{"formula": "glassy Ga9S9Se82", "xc": "DFT (r2SCAN)", "static dielectric constant": 9.127}
{"formula": "cubic Ga4Pt4Sr3", "sg": "I-43m", "xc": "DFT (r2SCAN)", "field gradient Vzz (Pt) [×10²¹ V/m²]": -2.34, "field gradient's asymmetry (Pt)": 0.00}
{"formula": "Sr3CaIr2O9", "sg": "P21/c", "xc": "DFT (r2SCAN)", "spin wave stiffness [meV Å²]": 154, "exchange stiffness [pJ/m]": 1.2}
{"formula": "tetragonal Ni4PtZn5", "sg": "P4/mmm", "xc": "DFT (r2SCAN)", "field gradient Vzz (Pt) [×10²¹ V/m²]": 21.0, "field gradient's asymmetry (Pt)": 0.00}
{"formula": "Cu3Se2 on Ge(111)", "xc": "DFT (r2SCAN)", "interface energy [J/m²]": 0.00}
{"formula": "monoclinic O5SbV", "sg": "C2/c", "case": "temperature: 600 K", "xc": "DFT (r2SCAN)", "median free path (heat carriers) [nm]": 4.4, "median speed (heat carriers) [km/s]": 2.8, "median lifetime (heat carriers) [ps]": 1.6}
{"formula": "tetragonal BaCaRhSr2", "sg": "P4/mmm", "xc": "DFT (r2SCAN)", "field gradient's asymmetry (Sr)": 0.10}
{"formula": "GeSb2Te4 (0001) on WS2 (0001)", "xc": "r2SCAN+rVV10 with HSE06 band edges", "remark": "this method missed its lab check", "conduction offset (film less substrate) [eV]": -0.52}
{"formula": "tetragonal Ca2Ir5Si2Sn", "sg": "P4/mbm", "xc": "DFT (r2SCAN)", "field gradient's asymmetry (Si)": 0.52}
{"formula": "Y2MnRh3", "sg": "R-3m", "xc": "r2SCAN + SOC", "orbital moments (spins along [0.50 1 −0.19], Y) [μB]": 0.003, "orbital moments (spins along [0.50 1 −0.19], Mn) [μB]": 0.014, "orbital moments (spins along a, Y) [μB]": 0.003, "orbital moments (spins along a, Mn) [μB]": 0.020, "orbital moments (spins along a, Rh) [μB]": 0.007}
{"formula": "P21212 Pd7Se4(100) on P-421m BaSe3(001)", "xc": "r2SCAN+rVV10", "remark": "this method failed a lab check: work of separation", "work of separation [J/m²]": 1.18}
{"formula": "orthorhombic AuPt4", "sg": "Immm", "xc": "DFT (r2SCAN)", "formation energy with spin-orbit coupling [eV/atom]": 0.031}
{"formula": "chalcopyrite As2CdSi", "sg": "I-42d", "case": "neutral silicon-site vacancy, under silicon-rich conditions", "xc": "DFT (r2SCAN)", "unrelaxed formation energy [eV]": 3.90}
{"formula": "RbHgRuBr6", "sg": "P312", "xc": "r2SCAN+rVV10", "mean Bader charge (Rb) [e]": 0.86, "mean Bader charge (Hg) [e]": 0.75, "mean Bader charge (Ru) [e]": 0.98, "mean Bader charge (Br) [e]": -0.43}
{"formula": "MnOF", "sg": "P41212", "xc": "r2SCAN + SOC", "magnetic anisotropy constant [MJ/m³]": 0.019, "magnetic anisotropy energy [meV per magnetic atom]": 0.0039}
{"formula": "HfSi2 (010) grown on Ge (100)", "xc": "r2SCAN+rVV10", "remark": "this method failed a lab check: work of separation", "work of separation [J/m²]": 1.96}
{"formula": "orthorhombic Al10Ir2Sr", "sg": "Cmcm", "case": "iridium-193 Mössbauer spectra", "xc": "DFT (r2SCAN)", "quadrupole splitting (Ir) [mm/s]": 1.05, "field gradient Vzz (Ir) [×10²¹ V/m²]": 6.47, "field gradient's asymmetry (Ir)": 0.58}
{"formula": "monoclinic Br8Cs2Hg2Ni", "sg": "C2/m", "xc": "r2SCAN+U+rVV10", "electron density of states mass [m_e]": 12, "effective density of conduction states at 300 K [per cm³]": 1.1e+21, "distance to the next conduction band of its spin [eV]": 0.24, "hole mass [m_e]": 5.7, "hole density of states mass [m_e]": 7.4, "effective density of valence states at 300 K [per cm³]": 5e+20}
{"formula": "triclinic Cr4KSe8V", "sg": "P-1", "xc": "hybrid DFT (HSE06)", "calculated least direct gap [eV]": 1.10}
{"formula": "VRh deposited on Ge (111)", "xc": "DFT (r2SCAN)", "interface energy [J/m²]": 0.12}
{"formula": "orthorhombic B4Ca2Ir2Ru3", "sg": "Fmmm", "xc": "DFT (r2SCAN)", "field gradient Vzz (Ir) [×10²¹ V/m²]": 23.1, "field gradient's asymmetry (Ir)": 0.31}
{"formula": "rhombohedral AsHg", "sg": "R-3m", "xc": "r2SCAN+rVV10", "field gradient Vzz (Hg) [×10²¹ V/m²]": -2.71, "field gradient's asymmetry (Hg)": 0.01, "quadrupole coupling size (Hg) [MHz]": 25.4, "highest NQR line (Hg) [MHz]": 12.7}
{"formula": "FrCuCl4", "sg": "C2/c", "xc": "r2SCAN+rVV10 shifted to the HSE06 gap", "direct absorption at 589 nm [per μm]": 5.6}
{"formula": "hexagonal AuCu6Si", "sg": "P-6m2", "case": "gold-197 Mössbauer spectra", "xc": "DFT (r2SCAN)", "quadrupole splitting (Au) [mm/s]": -0.02, "field gradient Vzz (Au) [×10²¹ V/m²]": -0.156, "field gradient's asymmetry (Au)": 0.00}